Calculated properties

Q: What does r2SCAN+U give for Co2 Ir1 O4 (No. 115)?
A: The calculated density is 8.06 g/cm^3 and the energy above the lowest-energy combination of other phases is 121 meV atom⁻¹.

Q: What does r²SCAN give for anatase HfO2 (I41/amd)?
A: The calculated density is 8.32 g/cm^3 and the cohesive energy of the solid is 7.78 eV/atom.
Experimentally, HfO2 (monoclinic, P21/c) has a cohesive energy of 7.6959 eV per atom (0 K). Experimentally, HfO2 (tetragonal, P42/nmc) has a density of 10 g/cm³.